| Formula | System | Functional | Remark | Result |
|---|---|---|---|---|
| hydroxylated m-HfO2(-111) with 2.3 terminal and 2.3 bridging OH groups per nm² | reaction O-H* + Si(nPr)(OMe)3 → O-Si(nPr)(OMe)2* + MeOH (first ligand exchange), in-plane supercell area 1.31 nm² | transition-state theory on HSE06-D3(BJ)//r²SCAN+rVV10 | r2SCAN+rVV10 missed its lab check on barriers; a lower path may exist | log10 of the rate constant of crossing the barrier in s⁻¹ (from the adsorbed state, 100 °C) 5.5; log10 of the rate constant of crossing the barrier in s⁻¹ (from the adsorbed state, 200 °C) 7.2; log10 of the rate constant of crossing the barrier in s⁻¹ (from the adsorbed state, 300 °C) 8.2; log10 of the rate constant of crossing the barrier in s⁻¹ (from the adsorbed state, 400 °C) 9.0 |
| H-covered Si(110) | reaction H* + H* → H2(g) (recombinative desorption) at two bonded surface atoms (Si-H and Ge-H), 1.25 nm² cell | transition-state theory on HSE06-D3(BJ)//r²SCAN+rVV10 with a ωB97M-V cluster correction | r2SCAN+rVV10 missed its lab check on barriers; a higher saddle may lie on the way; other bonds change too; the surface rearranged as it relaxed | log10 of the rate constant of crossing the barrier in s⁻¹ (400 °C) -5.6; log10 of the rate constant of crossing the barrier in s⁻¹ (600 °C) -1.1; log10 of the rate constant of crossing the barrier in s⁻¹ (800 °C) 1.7; log10 of the rate constant of crossing the barrier in s⁻¹ (1000 °C) 3.6 |
| Si(100)-(2×1) passivated with one F per dimer atom (two per dimer) | etch step (*Si)SiF3 + *Ge-F → *Si + *Ge + SiF4(g) (SiF4 leaving, with a neighbour's F; once the site has reacted with 2 F2; Ge in place of one of the site's Si neighbours), 1.18 nm² slab cell | transition-state theory on HSE06-D3(BJ)//r²SCAN+rVV10 | r2SCAN+rVV10 missed its lab check on barriers | log10 of the rate constant of crossing the barrier in s⁻¹ (25 °C) 0.2; log10 of the rate constant of crossing the barrier in s⁻¹ (250 °C) 5.8; log10 of the rate constant of crossing the barrier in s⁻¹ (600 °C) 8.8 |
| clean InN (11-20) | reaction Zn (adatom) + In (top layer) → Zn (top layer) + In (adatom) (an adatom's exchange into the top layer), in-plane supercell area 1.40 nm² | transition-state theory on RPBE//r²SCAN+rVV10 | not checked against measurements | log10 of the rate constant of crossing the barrier in s⁻¹ (400 °C) 3.5; log10 of the rate constant of crossing the barrier in s⁻¹ (550 °C) 5.2; log10 of the rate constant of crossing the barrier in s⁻¹ (700 °C) 6.4 |
| clean GaAs(110) | reaction Al(CH3)3(g) → Al(CH3)2* + CH3* (dissociative adsorption; Al(CH3)2 goes to the Ga atom and CH3 to the As atom) at two top atoms that surface each other across a trough (bare Ga and bare As), 1.35 nm² cell | transition-state theory on HSE06-D3(BJ)//r²SCAN+rVV10 | r2SCAN+rVV10 missed its lab check on barriers | log10 of the rate constant of crossing the barrier in s⁻¹ (from the adsorbed state, 400 °C) -4.6; log10 of the rate constant of crossing the barrier in s⁻¹ (from the adsorbed state, 550 °C) -1.3; log10 of the rate constant of crossing the barrier in s⁻¹ (from the adsorbed state, 700 °C) 1.0 |
| amorphous SiO2 surface with 4.1 OH nm⁻² | etch step (*O)2SiF2 + HF(g) + H2O(g) → (*O)SiF3 + *OH + H2O(g) (HF breaking the Si-O back bond, with H2O as the proton's relay; once the site has reacted with 1 HF), Si site, starting bonds (Å): F 1.57, F 1.58, O 1.59, O 1.61, cell 1.45 nm² | transition-state theory on ωB97M-V//r²SCAN+rVV10 | r2SCAN+rVV10 missed its lab check on barriers; one patch of a glass that a learned potential made; one site of one small amorphous model; the products lie above the transition state; the surface is metastable, as it has a lower form | log10 of the rate constant of crossing the barrier in s⁻¹ (from the adsorbed state, 25 °C) 1.7; log10 of the rate constant of crossing the barrier in s⁻¹ (from the adsorbed state, 250 °C) 5.7; log10 of the rate constant of crossing the barrier in s⁻¹ (from the adsorbed state, 600 °C) 7.7 |
| otherwise clean germanium(001)-2×1, strained by −1.5% in-plane | reaction Cl* + H* → HCl(g) (recombinative desorption) at neighbouring atoms of two dimers in one row (Ge-Cl and Ge-H), in-plane supercell area 2.48 nm² | transition-state theory on rev-vdW-DF2//r²SCAN+rVV10 | r2SCAN+rVV10 missed its lab check on barriers; the products lie above the transition state | log10 of the rate constant of crossing the barrier in s⁻¹ (300 °C) 3.5; log10 of the rate constant of crossing the barrier in s⁻¹ (400 °C) 4.9; log10 of the rate constant of crossing the barrier in s⁻¹ (500 °C) 5.9 |
| H-covered AlN(0001) | reaction CH3(g) + H* → CH4(g) (abstraction by a radical) at a surface Al atom, H on three top atoms in four, 1.00 nm² cell | transition-state theory on rev-vdW-DF2//r²SCAN+rVV10 | r2SCAN+rVV10 missed its lab check on barriers | log10 of the rate constant of crossing the barrier in s⁻¹ (from the adsorbed state, 1100 °C) 11.4; log10 of the rate constant of crossing the barrier in s⁻¹ (from the adsorbed state, 1350 °C) 11.6; log10 of the rate constant of crossing the barrier in s⁻¹ (from the adsorbed state, 1600 °C) 11.7 |